DFT results

clean Ag(111), reaction MoCl5 → MoCl4* + Cl* (dissociative adsorption), 1.15 nm² simulation cell / r2SCAN+rVV10 / Mo-Cl distance at the transition state (a bond that the reaction breaks): 3.73 Å / lower bound on the transition state's imaginary frequency: 30 cm-1